First-principles data

## Hf2KO6Pb (C2/c, #15), same cell size and shape as KTi2PbO6
r2SCAN results
average nearest-neighbor distance: 2.035 Å
avg. NN distance at the Hf site (4 neighbors): 1.938 Å

## Al5Pt3Ti (Imm2, #44)
r2SCAN results
E_form: -0.93 eV/atom

## Ag2Al5Ti (I4/mmm, #139), same cell size and shape as TiCo2Al5
HSE12 results
D(E) averaged from about 0.2 eV below to about 0.2 eV above E_F: 0.255 states/eV per atom

## ordered Zr0.5Ti0.5PdSi (R3m, #160), (11-20) in-plane biaxial strain of +0.8%
r2SCAN results
cell volume per atom: 17.9 Å³/atom

## HfO4V (C2/m, #12), (001) in-plane biaxial strain of +2.4%
HSE06 results
magnetic moment: 0.17 μB per atom

## CrF7Na2Ni (Imma, #74)
r2SCAN results
longest Cr–neighbour distance in the first coordination sphere: 1.931 Å

## Cl2O (I41/amd, #141), under 2 GPa
vdW-DF2 results
theoretical VBM–CBM gap: 0.37 eV

## ordered Ba0.5Sr0.5HBr2 (P1, #1), P1 ordered phase, 50% dissimilar pairs
PET-OMat-S (machine-learned potential) results
energy relative to the Pm ordering: 3.728 meV/atom